DFT results

CdCuMg$_2$O$_4$ [Pmm2, orthorhombic] | rev-vdW-DF2 | total magnetic moment per atom 0.08 μB per atom
USb$_2$O$_6$ [P-3m1, trigonal] | hybrid DFT (HSE06) (remark: doubtful: it includes the strain energy of another functional's geometry) | E$_f$ -1.97 eV/atom